Calculated properties

PBE0@PBE gives beta-potassium bismuth sulfide(11-20) surface (10.2 Å slab) an E_vac − E_VBM of 5.13 eV. PET-OMAD-S (machine-learned potential) gives InGa2AlAs4 [Cm] a formation enthalpy of -0.29 eV/atom.